DFT results

| crystal | case | method | remark | ¹⁷O C_Q [MHz] |
|---|---|---|---|---|
| InGaZnO₄ in the amorphous phase | O atom (bonded to 3 In and 1 Zn; 2.73 Å from the defect) at an O vacancy holding one H (charge +1; as H on metal; the missing O was bonded to 3 In; nearest metals In at 2.0 Å, In at 2.1 Å, In at 2.3 Å, Zn at 3.1 Å and In at 3.1 Å) | HSE06 on r2SCAN geometries | such values missed their lab check; a learned potential made the glass | -2.31 |